In-Zn-O in the amorphous phase (In:Zn at. ratio 5:1), 12 Zn atoms, defect-free, quenched sample 4 / DFT-r2SCAN (remark: not checked against measurements; a learned potential made the glass) / standard deviation of the initial-state Zn 1s core-level shift across atoms 0.33 eV / minimum initial-state Zn 1s binding energy shift relative to the mean -0.45 eV / maximum initial-state Zn 1s binding-energy shift relative to the mean over these atoms 0.53 eV